Computed values

Q: What does r2SCAN meta-GGA give for spinel CdSc2S4?
A: The calculated density is 3.51 g/cm³, the energy above the convex hull of competing phases is -21 meV per atom and the E_coh is 4.81 eV/atom.

Q: What does r2SCAN meta-GGA give for CaGeN2 (space group I-42d)?
A: The calculated density is 4.45 g/cm³, the energy above the convex hull of competing phases is 7 meV per atom and the E_coh is 4.68 eV/atom.

Q: What does r2SCAN meta-GGA give for K2MnSe2 (space group Ibam)?
A: The calculated density is 3.22 g/cm³, the energy above the convex hull of competing phases is -39 meV per atom and the E_coh is 3.30 eV/atom.

Q: What does r2SCAN+rVV10 give for ordered LaI1.5Cl1.5 (space group Cm)?
A: The calculated density is 5.04 g/cm³, the energy above the convex hull of competing phases is 43 meV per atom and the E_coh is 4.38 eV/atom.

Task: estimate the r2SCAN meta-GGA result for MgPt15Si24 (space group P3m1).
Answer: calculated density 9.35 g/cm³, energy above the convex hull of competing phases 76 meV per atom, E_coh 5.44 eV/atom and density of states at the Fermi level 0.23 per eV per atom

Q: What does r2SCAN meta-GGA give for Ti3Fe (space group Immm)?
A: The calculated density is 5.48 g/cm³, the energy above the convex hull of competing phases is 37 meV per atom, the E_coh is 4.76 eV/atom and the density of states at the Fermi level is 0.87 per eV per atom.

Task: estimate the r2SCAN meta-GGA result for CuPS (space group Pnma).
Answer: calculated density 4.05 g/cm³, energy above the convex hull of competing phases 3 meV per atom and E_coh 3.71 eV/atom

Task: estimate the r2SCAN meta-GGA result for ordered Mg0.2Zn0.8Se (space group P3m1).
Answer: calculated density 4.82 g/cm³, energy above the convex hull of competing phases 13 meV per atom and E_coh 2.98 eV/atom